Simulation summary

[DFT-PBEsol] orthorhombic MgCuP (No. 62), +2% biaxial strain in the (100) plane, other dimensions held: energy difference ΔE with respect to the unstrained lattice = 8.452 meV atom⁻¹, mean in-plane stress (negative in compression) = 4.638 GPa
[PET-OMAD-S (machine-learned potential)] hexagonal TiMn2 (No. 194), +3% uniaxial strain along [1-100]: energy difference ΔE with respect to the unstrained lattice = 4.778 meV atom⁻¹, axial stress under uniaxial loading (tensile positive) = 4.226 GPa
[DFT-PBE] rhombohedral BaCaF4 (No. 166), +2% biaxial strain in the (0001) plane, other dimensions held: energy difference ΔE with respect to the unstrained lattice = 4.310 meV atom⁻¹, mean in-plane stress (negative in compression) = 2.392 GPa
[DFT-PBEsol] tetragonal KLaSn2O6 (No. 123), +2% uniaxial strain along [001]: energy difference ΔE with respect to the unstrained lattice = 3.968 meV atom⁻¹, axial stress under uniaxial loading (tensile positive) = 4.636 GPa
[DFT-PBEsol] rhombohedral CdHgAsBr (No. 160), -1.2% uniaxial strain along [0001]: energy difference ΔE with respect to the unstrained lattice = 0.600 meV atom⁻¹, axial stress under uniaxial loading (tensile positive) = -0.505 GPa
[EAM (force field)] rhombohedral FeCoNi2 (No. 166), -1% biaxial strain in the (0001) plane: energy difference ΔE with respect to the unstrained lattice = 2.556 meV atom⁻¹, mean in-plane stress (negative in compression) = -3.781 GPa
[PET-OMAD-S (machine-learned potential)] orthorhombic SnSiO4 (No. 65), +1% biaxial strain in the (001) plane, other dimensions held: energy difference ΔE with respect to the unstrained lattice = 3.117 meV atom⁻¹, mean in-plane stress (negative in compression) = 4.859 GPa
[PET-MAD-S 1.6+D3(BJ) (machine-learned potential)] beta-Ge3N4 (P63/m), +1% uniaxial strain along [1-100]: energy difference ΔE with respect to the unstrained lattice = 0.703 meV atom⁻¹, axial stress under uniaxial loading (tensile positive) = 2.022 GPa
[DFT-PBEsol] tetragonal Hf2GeSiO8 (No. 82), +0.8% biaxial strain in the (001) plane (remark: doubtful): energy difference ΔE with respect to the unstrained lattice = 1.872 meV atom⁻¹
[MACE-MPA-0 (machine-learned potential)] tetragonal Mn2FeZnC (No. 123), +1.6% uniaxial strain along [001], other dimensions held: energy difference ΔE with respect to the unstrained lattice = 3.116 meV atom⁻¹, axial stress under uniaxial loading (tensile positive) = 5.323 GPa
[DFT-PBEsol] trigonal In3GaN3As (No. 156), +3% shear strain between [0001] and [11-20]: energy difference ΔE with respect to the unstrained lattice = 0.873 meV atom⁻¹, shear stress component = 0.643 GPa
[MACE-MPA-0 (machine-learned potential)] monoclinic Pd2Ni2SiGe3 (No. 6), -1.5% uniaxial strain along [100]: energy difference ΔE with respect to the unstrained lattice = 0.967 meV atom⁻¹, axial stress under uniaxial loading (tensile positive) = -1.426 GPa